First-principles data

r²SCAN gives wadsleyite (Mg$_2$SiO$_4$) an EFG V$_{zz}$ (Si) of 3.10 ×10²¹ V/m² and a η$_Q$(Si) of 0.21.
r²SCAN gives HfNb$_2$Ge$_2$ (P4/mbm) an EFG V$_{zz}$ (Hf) of -10.0 ×10²¹ V/m², a η$_Q$(Hf) of 0.00, a size of the Hf NMR quadrupolar coupling C$_Q$ of 817 MHz, a maximum hafnium nuclear quadrupole resonance (NQR) frequency of 175 MHz, an EFG V$_{zz}$ (Nb) of -2.23 ×10²¹ V/m² and a η$_Q$(Nb) of 0.28.
r²SCAN gives Ca$_3$SnS$_4$ (P4/mmm) an EFG V$_{zz}$ (Sn) of 5.80 ×10²¹ V/m² and a η$_Q$(Sn) of 0.00.
r²SCAN+U predicts that YNiPuO$_6$ (P$\bar{3}$1c) has an EFG V$_{zz}$ (Y) of -3.17 ×10²¹ V/m², a η$_Q$(Y) of 0.00, an EFG V$_{zz}$ (Ni) of -0.82 ×10²¹ V/m², a η$_Q$(Ni) of 0.00, a size of the Ni NMR quadrupolar coupling C$_Q$ of 3.23 MHz and a maximum nickel nuclear quadrupole resonance (NQR) frequency of 1.61 MHz.
r²SCAN gives CaLaAl (R$\bar{3}$m) an EFG V$_{zz}$ (Ca) of -1.83 ×10²¹ V/m², a η$_Q$(Ca) of 0.00, a size of the Ca NMR quadrupolar coupling C$_Q$ of 1.80 MHz, a maximum calcium nuclear quadrupole resonance (NQR) frequency of 0.387 MHz, an EFG V$_{zz}$ (La) of 2.20 ×10²¹ V/m² and a η$_Q$(La) of 0.00.
r²SCAN predicts that Ti$_2$RhPd$_5$ (Pbam) has an EFG V$_{zz}$ (Ti) of 0.31 ×10²¹ V/m², a η$_Q$(Ti) of 0.80, a size of the Ti NMR quadrupolar coupling C$_Q$ of 1.83 MHz, a maximum titanium nuclear quadrupole resonance (NQR) frequency of 0.365 MHz, an EFG V$_{zz}$ (Rh) of -6.57 ×10²¹ V/m² and a η$_Q$(Rh) of 0.16.
r²SCAN predicts that CaLa$_2$CoSn (P4/mmm) has an EFG V$_{zz}$ (Sn) of 1.95 ×10²¹ V/m² and a η$_Q$(Sn) of 0.00.
r²SCAN gives Rh5CuZn6 (Immm) an EFG V$_{zz}$ (Cu) of -0.89 ×10²¹ V/m², a η$_Q$(Cu) of 0.09, a size of the Cu NMR quadrupolar coupling C$_Q$ of 4.75 MHz and a maximum copper nuclear quadrupole resonance (NQR) frequency of 2.38 MHz.
r²SCAN predicts that Ca8Mg2Cu (C2/m) has an EFG V$_{zz}$ (Mg) of -0.49 ×10²¹ V/m², a η$_Q$(Mg) of 0.29, a size of the Mg NMR quadrupolar coupling C$_Q$ of 2.35 MHz, a maximum magnesium nuclear quadrupole resonance (NQR) frequency of 0.695 MHz, an EFG V$_{zz}$ (Cu) of -4.73 ×10²¹ V/m² and a η$_Q$(Cu) of 0.53.
r²SCAN gives TiZnAl$_6$ (P4/mmm) an EFG V$_{zz}$ (Ti) of 0.51 ×10²¹ V/m², a η$_Q$(Ti) of 0.00, a size of the Ti NMR quadrupolar coupling C$_Q$ of 3.05 MHz, a maximum titanium nuclear quadrupole resonance (NQR) frequency of 0.653 MHz, an EFG V$_{zz}$ (Zn) of -2.05 ×10²¹ V/m² and a η$_Q$(Zn) of 0.00.
r²SCAN predicts that K$_2$RaTa$_2$O$_7$ (I4/mmm) has an EFG V$_{zz}$ (Ta) of -10.3 ×10²¹ V/m², a η$_Q$(Ta) of 0.00, a size of the Ta NMR quadrupolar coupling C$_Q$ of 787 MHz and a maximum tantalum nuclear quadrupole resonance (NQR) frequency of 169 MHz.
r²SCAN+rVV10 gives Ba$_3$SnP$_3$ (P2$_1$/c) an EFG V$_{zz}$ (Sn) of -4.45 ×10²¹ V/m² and a η$_Q$(Sn) of 0.33.